{"compound": "Fe2ZnAl", "space_group": "I-4m2", "method": "DFT-r2SCAN", "volume [Å³ per atom]": 12.7}
{"compound": "Ca2LuSbO6", "space_group": "R-3", "system": "(11-20) surface, 8.6 Å film", "method": "DFT-PBEsol", "ionization energy [eV]": 5.78}